{"formula": "NiAl", "sg": "Pm-3m", "case": "Si on Ni's site", "xc": "DFT (PBEsol)", "remark": "not checked against measurements", "formation energy relative to the most stable Si site in the extreme Ni-rich limit, where a native defect has zero formation energy [eV]": 2.84, "formation energy relative to the most stable Si site in the extreme Al-rich limit, where a native defect has zero formation energy [eV]": 0.85, "relative formation energy of Si (most stable site = 0) at chemical potentials midway between the two limits [eV]": 1.85}
{"formula": "monoclinic CuAl", "sg": "C2/m", "case": "Si_Al defect, Al(2d) site, cell angle β = 125°", "xc": "r2SCAN meta-GGA", "remark": "not checked against measurements", "formation energy relative to the most stable Si site in the extreme Cu-rich limit, where a native defect has zero formation energy [eV]": 0.00, "formation energy relative to the most stable Si site in the extreme Al-rich limit, where a native defect has zero formation energy [eV]": 0.18, "relative formation energy of Si (most stable site = 0) at chemical potentials midway between the two limits [eV]": 0.00}